Simulation summary

Ca4Al2Si2O11 (C2, monoclinic) by r²SCAN → formation energy per atom -3.29 eV per atom
Ba3(ClO4)2Cl4 (Imm2, orthorhombic) by r²SCAN → formation energy per atom -1.53 eV per atom
CoPdP6 (C2/m, monoclinic) by r²SCAN → formation energy per atom -0.37 eV per atom
MgRu4Sn3 (R3, rhombohedral) by r²SCAN → formation energy per atom -0.01 eV per atom